{"compound": "YCo2Ge2", "space_group": "I4/mmm", "method": "DFT (r2SCAN)", "remark": "doubtful: the average over energy may be far from the value at the Fermi level itself, and can even change the other way", "mean density of states in a window of roughly ±0.4 eV centred on E_F [states/eV per atom]": 0.561}
{"compound": "zinc-blende AlP", "space_group": "F-43m", "system": "(110) surface, 11.7 Å film", "method": "DFT (PBE)", "specific surface energy [J m⁻²]": 0.90}
{"compound": "tetragonal CoAl4(001)", "space_group": "I4/m, tetragonal", "system": "t_film = 3.8 Å", "method": "optB88-vdW", "remark": "doubtful: it includes the strain energy of another functional's geometry", "specific surface energy [J m⁻²]": 1.04}
{"compound": "YCN", "space_group": "C2/m", "system": "(010) surface, 9.3 Å film", "method": "rev-vdW-DF2", "IP [eV]": 3.16}